MgZrPt2Zn2 (space group P-3m1) by r2SCAN -> interband part of Im ε(ω) at a photon energy of 3 eV 13, interband part of Im ε(ω) at a photon energy of 5 eV 9.5
Mo5Mn (space group Cmmm) by r2SCAN -> interband part of Im ε(ω) at a photon energy of 3 eV 25, interband part of Im ε(ω) at a photon energy of 5 eV 17